We ran r2SCAN on AgPtIr$_2$W$_2$Mo$_2$ in Pm ((2,2) superlattice) and found that its heat of formation is -0.06 eV per atom.
We ran TM on Li$_4$SiGeTe$_6$ in Pmm2 ((2,2) superlattice) (remark: doubtful: it includes the strain energy of another functional's geometry) and found that its heat of formation is -0.50 eV per atom.
We ran SevenNet-0 (machine-learned potential) on BiNbTi in P4/nmm and found that its heat of formation is 0.00 eV per atom.
When TiMnV4Mo2 in Pmmm (1 + 1 superlattice) is calculated with PBEsol, the heat of formation is -0.08 eV per atom.